Simulation summary

The reaction O-SnBr3* + H2O → O-SnBr2(OH)* + HBr (co-reactant's ligand exchange; following O-H* + SnBr4 → O-SnBr3* + HBr; the grafted Sn is bonded to one O of the surface) on α-cristobalite SiO2(101) surface with 4.9 single silanol groups/nm² (simulation box cross-sectional area: 1.63 nm2) was studied in transition-state theory on HSE06-D3(BJ)//r2SCAN+rVV10 with a ωB97M-V cluster correction (remark: r2SCAN+rVV10 missed its lab check on barriers; the products lie above the transition state), where its decadic logarithm of the rate of passage over the barrier (s⁻¹ per empty site) starting from gas at 1 Torr and 200 °C equals -2.5, its decadic logarithm of the rate of passage over the barrier (s⁻¹ per empty site) starting from gas at 1 Torr and 300 °C equals -2.0, its decadic logarithm of the rate of passage over the barrier (s⁻¹ per empty site) starting from gas at 1 Torr and 400 °C equals -1.6, its log10(k/s⁻¹) from the adsorbed state at 100 °C equals -3.3, its log10(k/s⁻¹) from the adsorbed state at 200 °C equals -0.1 and its log10(k/s⁻¹) from the adsorbed state at 300 °C equals 2.0.